Calculated properties

## Pca2_1 ZrO<sub>2</sub> (011) slab in vacuum (8 cation layers), polar axis [001], HCl-covered surfaces (1 HCl/38 Å² each)
LDA on r²SCAN+rVV10 geometries results
remark: not checked against measurements; includes the effect of the field from its faces' net charge; the bare film is only metastable; it may have no barrier to the lower form; only metastable
energy change from the bare film (per HCl taken up, negative if favorable): -2.405 eV